DFT results

RPBE//r2SCAN+rVV10 gives the removal of one surface atom as GeCl2(g) on H-passivated Ge(110) (one H per top Ge atom) in which 4.4 H/nm² have been swapped for Cl (1.36 nm² surface cell) (remark: not checked against measurements; an upper bound) an energy cost of removal at the easiest site found, with any ligands abstracted from the surface of 1.62 eV.